DFT results

## Ca2BiSbO6 (P21/c, #14)
HSE06 results
calculated energy band gap: 3.57 eV

## Ca3MoO6 (R3)
r2SCAN+U results
net magnetization: 0.00 μB per atom

## Y2Ge5 (Immm)
r2SCAN results
average volume per atom: 21.0 Å³ per atom

## NaBa6Nb(BO3)6 (R-3)
r2SCAN+rVV10 results
average volume per atom: 13.9 Å³ per atom

## Cs7BaSiAs7S16 (P1, #1)
r2SCAN+rVV10 results
shear modulus of elasticity: 10 GPa
elastic modulus: 26 GPa

## PtSnGe (R-3m, #166)
r2SCAN results
formation enthalpy: -0.30 eV/atom

## CsTi6GaSi9Te2 (P-4m2, #115)
r2SCAN+rVV10 results
formation enthalpy: -0.65 eV/atom

## AcAsS (C2/m)
HSE06 results
calculated energy band gap: 0.99 eV